BaCa2Zn2Si2 [R-3m]; DFT-r2SCAN; barium electric field gradient (V_zz) -5.85 ×10²¹ V/m²; asymmetry parameter of the electric field gradient at Ba 0.00; absolute value of eQV_zz/h at the barium nucleus 33.4 MHz; Ba NQR frequency ν_NQR (highest line) 16.7 MHz; calcium electric field gradient (V_zz) 2.09 ×10²¹ V/m²; asymmetry parameter of the electric field gradient at Ca 0.00